Computed values

When MoSi2 [P6222] (temperature: 1600) is calculated with PET-MAD, by classical dynamics, the average coefficient of linear thermal expansion between 300 K and 1600 K from MD simulations using a universal machine-learning potential is 10.2 ppm/°C.